PBE run on AgCu2Al in R-3m finished: average volume per atom = 14 Å^3/atom
SevenNet-l3i5 (machine-learned potential) run on Au10CdSn in C2 finished: average volume per atom = 19 Å^3/atom